First-principles data

ωB97X-D3(BJ) predicts that the gas-phase ligand exchange MoCp(CO)2(NO) + Al(CH3)3 → Mo(CH3)(CO)2(NO) + Al(CH3)2Cp has a R_Mo–C (reacting bond in reactant 1) of 2.34 Å, a Mayer bond order of the first reactant's reacting molybdenum–carbon bond of 1.78, a Hirshfeld charge q_Mo in reactant 1 of 0.36 e, a length of the reacting Al–C bond in the second reactant of 1.96 Å, a Mayer bond order (MBO) of the reactive Al–C bond in the second reactant of 1.05 and a q_Hirshfeld(Al) in reactant 2 of 0.59 e. ωB97X-D3(BJ) predicts that the transition state of the gas-phase protolysis Mo(CH2CHCH2)Cp(CO)2 + (CH3)3CNH2 → Mo((CH3)3CNH)Cp(CO)2 + CH3CHCH2 (singlet path) has a breaking molybdenum–carbon bond distance of 2.59 Å, a Mo-C Mayer bond order (breaking bond) of 0.70, a breaking hydrogen–nitrogen bond distance of 1.41 Å, a H-N Mayer bond order (breaking bond) of 0.30, a forming Mo–N bond length of 2.15 Å and a MBO of the forming Mo–N bond of 0.58.